Calculated properties

Crystal & Symmetry & Case & Functional & Remark & Result \\
\hline
rhombohedral Lu₆MoO₁₂ & - & -3% [0001] uniaxial strain, lateral dimensions fixed & PBEsol & - & hole mass (harmonic mean over directions) 1.997 m_e; energy relative to the unstrained cell 11.37 meV/atom; uniaxial stress, positive in tension -9.365 GPa \\
silyl chloride & Cmc2₁, #36 & under 1 GPa & r2SCAN+D3(BJ) & doubtful & hole mass (harmonic mean over directions) 1.320 m_e \\